DFT results

According to B2GP-PLYP-D3(BJ)//ωB97X-D3(BJ), gaseous GaCl(OH)2 (name: chlorodihydroxogallium) (remark: not checked against measurements) has a vertical ionization potential of 11.90 eV, an AIE of 11.07 eV, an adiabatic electron affinity (AEA) of 1.02 eV and a vertical photodetachment energy of the anion of 2.48 eV.
At the HSE06 level, In_i in beta-silicon nitride (in the lowest form on its migration path) (remark: not checked against measurements) shows a relaxation volume for q = +1, EF at the VBM of 7.4 Å³ and a relaxation volume for q = +1, EF at the CBM of 9.6 Å³.
At the r²SCAN level, an In atom (bonded to 5 O; 3.45 Å from the defect) at an O vacancy holding one H (charge -1; as H on metal; the missing O was bonded to 4 In; nearest metals In at 1.8 Å, In at 2.0 Å, In at 2.6 Å, In at 2.8 Å and In at 3.4 Å) in amorphous 4:1:1 indium-gallium-zinc oxide (remark: not checked against measurements; a learned potential made the glass; it may ionize in a larger cell; metals trap two of the electrons, and in HSE06 such forms are almost never as stable as charge +1; without the cell's charged background, about 0.2 eV higher per unit of positive charge; with the core hole its sign may differ) shows an initial-state In 1s core-level binding energy shift relative to the In average in the defect-free film of 0.68 eV and an initial-state In 1s core-level binding energy shift relative to the same atom in the defect-free structure of 0.16 eV.
According to PBEsol, polar Pca2₁ HfO2 containing Sm on 6.25% of cation sites together with compensating O-site vacancies on 1.56% of O sites (stress-free, one quasi-random Hf30Sm2O63 cell, single domain, axis 1 the long one and 3 along the polarization as counted from fluorite) (remark: not checked against measurements) has a piezoelectric stress coefficient e33 of -1.38 C/m², a piezoelectric stress coefficient e31 of -1.41 C/m², a piezoelectric stress coefficient e32 of -1.42 C/m², a piezoelectric stress coefficient e15 of -0.22 C/m² and a piezoelectric stress coefficient e24 of 0.64 C/m².
At the transition-state theory on r²SCAN+rVV10 level, the reaction Ru(tmm)(CO)3 → Ru(tmm)(CO)2* + CO* (Ru(tmm)(CO)3 = tricarbonyl(trimethylenemethane)ruthenium) at a full inhibitor layer of iodoethane (bound by EtI → C2H4* + I* + ½ H2; 2.5 per nm²), less one molecule per cell, on Ru(0001) (clean surface) (1.57 nm² cell, gas at 10 Pa) (remark: not checked against measurements; from a constrained structure, not a true saddle; the inhibitors move aside, over an unknown barrier; with estimated vibrations) shows an Arrhenius activation energy of the reaction from the adsorbed state at 250 °C of 0.40 eV, a log₁₀ of the Arrhenius prefactor for the surface reaction starting from the adsorbed state, in s⁻¹, at 250 °C of 13.1, a lg(k/s⁻¹) for the reaction starting from the adsorbed state, 250 °C of 9.2, a log10(k_rev/s⁻¹) at 250 °C of 11.5 and a log10(forward TOF / s⁻¹) at 250 °C, without the back reaction of 4.2.
According to HSE06+D3(BJ), V_S near the a-Al2O3/1L-MoS2 interface (1.5 Å into the monolayer MoS2 from interface 2, at a site bonded to 3 Mo) (remark: one site in one model) has a net magnetic moment (spin only) in charge state 0 of 0.00 Bohr magnetons and a shortest distance between Mo atoms on opposite sides of the vacancy, charge state 0 of 3.08 Å.
According to transition-state theory on ωB97M-V//r²SCAN+rVV10, bis(cyclopentadienyl)dihydridomolybdenum adsorbed on a full inhibitor layer of (dimethylamino)trimethylsilane (bound by SiMe3(NMe2) + H* → SiC3H9* + C2H7N; 2.8 per nm²) on a-SiO2 with an OH site density of 4.1 sites/nm² (1.45 nm² cell, gas at 10 Pa) (remark: not checked against measurements; one patch of a glass that a learned potential made; the slab has a lower form; with estimated vibrations) has a log10 of the equilibrium fractional coverage by the intact molecule at 250 °C, ignoring reactions of -7.0.
According to harmonic transition-state theory on r²SCAN+rVV10//rev-vdW-DF2, cyclo[CCCHCHCH](ads) → CHCHCHCC(ads) on the Si-terminated (10-12) surface of NbSi2 (remark: the same calculation in rev-vdW-DF2 missed its lab check on barriers; the surface itself rearranges) has a log10 of the forward rate constant in s⁻¹ at 200 °C of -7.4, a log10 of the forward rate constant in s⁻¹ at 300 °C of -3.7 and a log10 of the forward rate constant in s⁻¹ at 400 °C of -1.0.
According to PBEsol on r²SCAN+rVV10 geometries, a polar Pca2_1 ZrO2(001) slab between the (111) faces of two aluminum electrodes shorted together (8 cation planes thick, fcc Al strained to fit the film, abrupt single-domain model, polarization counted from cubic fluorite) (remark: the same calculation in HSE06 missed its lab check; the electrode is strained by up to 6.5%) has a φBn at the interface where P points from the electrode into the film of 1.15 eV, a Φn (P pointing toward the interface) of 1.22 eV, a hole barrier Φh at the interface with negative bound polarization charge of 2.65 eV and an EF − EV at the interface that the polarisation points towards of 2.59 eV.
According to transition-state theory on ωB97M(2)//PBE0-D3(BJ) with Lindemann falloff, the gas-phase reaction cyclo[CH(SiI3)CHCHCHCH] → cyclo[CHCHCHCHCHI] + SiI2 (remark: the same calculation in ωB97M-V missed its lab check on main-group rates; the saddle lies below the separated products) has a base-10 logarithm of the reaction rate constant in s⁻¹ at 300 °C in N2 at 100 Pa of -11.1.
At the r²SCAN+rVV10 on rev-vdW-DF2 geometries level, an ordered monolayer of the thiol C7H8S (R-SH → RS* + ½ H2, R = benzyl) on bare Cu(111) (5.21 molecules per nm², 2 per cell) (remark: this kind of calculation missed its lab check; without the metal adatoms that real thiolates bind; such changes were mostly too negative) shows a change in work function after coating (Δφ) of -1.32 eV.
At the rev-vdW-DF2//r²SCAN+rVV10 level, the reaction O-H* + O-Hf(OH)3* → (O)2Hf(OH)2* + H2O (condensation; following O-H* + HfCl4 → O-HfCl3* + HCl and then O-HfCl3* + H2O → O-HfCl2(OH)* + HCl and then O-HfCl2(OH)* + H2O → O-HfCl(OH)2* + HCl and then O-HfCl(OH)2* + H2O → O-Hf(OH)3* + HCl; the grafted Hf is bonded to two O and one OH of the surface) on hydroxylated monoclinic HfO2(-111), with 2.3 terminal OH and 2.3 bridging OH per nm² (1.31 nm² cell) (remark: not checked against measurements) shows a reaction energy to the separated products of 1.72 eV, a reaction energy to the adsorbed products, before desorption of 0.65 eV and an E_des of the gaseous product of 1.07 eV.